amorphous indium gallium zinc oxide with an atomic ratio of In:Ga:Zn = 4:2:3, O atom (bonded to 4 Zn; 2.75 Å from the defect) at an O vacancy holding one H (charge -1; as H on metal; the missing O was bonded to 1 In, 1 Ga and 2 Zn; nearest metals Zn at 1.6 Å, In at 2.0 Å, In at 2.2 Å, Zn at 2.3 Å and Ga at 3.0 Å)
functional: LAK on r2SCAN geometries
remark: such values missed their lab check; a learned potential made the glass; it may ionize in a larger cell; metals trap two of the electrons, and in HSE06 such forms are almost never as stable as charge +1
¹⁷O C_Q: 0.40 MHz

Mo(110) at zero adsorbate coverage, etch step XeF2(g) → F (on 2 Mo) + XeF (on 2 Mo) (XeF2 breaking its Xe-F bond), surface unit cell of 1.12 nm²
functional: rev-vdW-DF2//r2SCAN+rVV10
remark: not checked against measurements
reaction energy from the separated reactants to the product: -3.49 eV

initially bare m-ZrO2(-111) after adsorption of 10.5 HCl/nm², surface unit cell of 1.33 nm²
functional: r2SCAN+rVV10
remark: a rebuilt layer, which a real surface needn't reach
mean atoms-in-molecules (AIM) charge by Bader partitioning for added Cl with Zr coordination number 1: -0.69 e
average Cl-Zr distance for added Cl with 1 bonded Zr neighbors: 2.594 Å

Zn and Hf co-doped wurtzite AlN (16.7% and 16.7% of cation sites, respectively), (0001) thin film under +1% biaxial strain, one quasirandom Al32Zn8Hf8N48 supercell
functional: r2SCAN+rVV10
remark: not checked against measurements
longitudinal acoustic velocity along c (open circuit): 7.41 km/s